Calculated properties

Formula	Space group	Case	experiment	Theory	Result
MgHf2N3I	P4/mmm	-	-	DFT (PBE)	lattice parameter a 3.174 angstrom; unit-cell parameter c 10.61 angstrom; mass density 8.543 g/cm³; mean nearest-neighbor separation 2.300 angstrom; shortest interatomic distance 2.114 angstrom
orthorhombic YSc4N5	Immm, #71	Zr_{Sc} (site 2 of 2), 1/12 substitution	-	DFT (PBE)	lattice parameter a 3.245 angstrom; unit cell dimension b 4.611 angstrom; unit-cell parameter c 16.27 angstrom; mean dopant–neighbour distance over the 6 closest atoms 2.269 angstrom; volume change per atom 0.146 %
3R-WS2	R3m	-	a = 3.162, c = 18.5 Å (rhombohedral), density 7.73 g/cm³ (3R)	PBE+D3(BJ)	lattice parameter a 3.156 angstrom; unit-cell parameter c 18.10 angstrom; mass density 7.910 g/cm³; mean nearest-neighbor separation 2.408 angstrom; mean interlayer distance 6.033 angstrom
orthorhombic Ga4AlB3N8	Pmm2, #25	Si_{Ga} (site 2 of 3), 1/8 substitution	-	DFT (PBE)	lattice parameter a 2.914 angstrom; unit cell dimension b 5.925 angstrom; unit-cell parameter c 8.463 angstrom; mean dopant–neighbour distance over the 4 closest atoms 1.759 angstrom; volume change per atom -1.182 %